[GGA-PBEsol] trigonal Sc3NiAu2 [P-3m1, trigonal], (10-10) slab, 8.0 Å thick film: surface formation energy = 1.42 J/m^2
[HSE] orthorhombic Sc2IrCoGa4 [Amm2, orthorhombic], (010) slab, 4.1 Å thick film (remark: doubtful: it includes the strain energy of another functional's geometry): surface formation energy = 1.71 J/m^2
[HSEsol+SOC] tetragonal Zr2Pt2GaBi [I-42d, tetragonal], (110) slab, 4.5 Å thick film (remark: doubtful: it includes the strain energy of another functional's geometry): surface formation energy = 1.72 J/m^2
[CHGNet 0.3.0 (machine-learned potential)] cubic Co3Ni [Pm-3m, cubic], (111) slab, 6.0 Å thick film: surface formation energy = 1.50 J/m^2
[r²SCAN] tetragonal MoCu [P4/mmm, tetragonal], (110) slab, 5.4 Å thick film: surface formation energy = 2.78 J/m^2
[GGA-PBEsol] tetragonal Ru2Ni2Cu [I4/mmm, tetragonal], (110) slab, 5.5 Å thick film: surface formation energy = 2.82 J/m^2
[PET-OMat-S (machine-learned potential)] hexagonal MnCoGe [P63/mmc, hexagonal], (11-20) slab, 6.0 Å thick film: surface formation energy = 1.56 J/m^2
[HSE12s] HfTaGaC [P-3m1], (10-10) surface, 13.7 Å film (remark: doubtful: it includes the strain energy of another functional's geometry): surface formation energy = 2.89 J/m^2
[r²SCAN] rhombohedral Sc4IrCo2 [R-3m, rhombohedral], (0001) slab, 14.2 Å thick film: surface formation energy = 1.06 J/m^2
[HSE] orthorhombic ordered CdS0.5Te0.5 [Pmc21, orthorhombic], (010) slab, 15.0 Å thick film: surface formation energy = 0.25 J/m^2
[SG4] hexagonal Mg3Y2Cu [P63/mmc, hexagonal], (10-10) slab, 10.2 Å thick film (remark: doubtful: it includes the strain energy of another functional's geometry): surface formation energy = 1.02 J/m^2
[HSE] TaWMo2 [Immm], (010) surface, 6.7 Å film (remark: doubtful: it includes the strain energy of another functional's geometry): surface formation energy = 3.44 J/m^2
[HSE] monoclinic ordered InP0.4As0.6 [C2, monoclinic], (100) slab, 4.7 Å thick film: surface formation energy = 0.94 J/m^2
[WC] tetragonal Ta2WMn [P4/mmm, tetragonal], (110) slab, 8.8 Å thick film (remark: doubtful: it includes the strain energy of another functional's geometry): surface formation energy = 3.14 J/m^2
[HISS] monoclinic Ba3Pd2Cu2 [C2/m, monoclinic], (010) slab, 6.6 Å thick film (remark: doubtful: it includes the strain energy of another functional's geometry): surface formation energy = 0.69 J/m^2
[r²SCAN] tetragonal Ba2Rh [P42/mnm, tetragonal], (110) slab, 10.1 Å thick film: surface formation energy = 0.33 J/m^2